Computed values

At the HSE06 ΔSCF on r2SCAN geometries level, a carbon–hydrogen defect pair (C$_{\mathrm{O}}$–H$_{\mathrm{i}}$) in monoclinic hafnium(IV) oxide (charge +3, on the O site with 3 Hf at 2.04 to 2.14 Å, atom: Hf with 6 O at 2.04 to 2.17 Å and 1 C at 2.35 Å, 2.2 Å from the defect) (remark: such values missed their lab check, which had only other elements; the frozen core may make Hf's shifts 10 to 20% too large) shows a Hf 4f core-electron binding energy shift (ΔCEBE) relative to the pristine lattice of 0.71 eV.